| Compound | Symmetry | Functional | Quasi-particle pole strength at the valence band top | QP renormalization factor Z_CBM |
|---|---|---|---|---|
| BaErCuS3 | Cmcm | GW (G0W0 from r2SCAN) | 0.73 | 0.80 |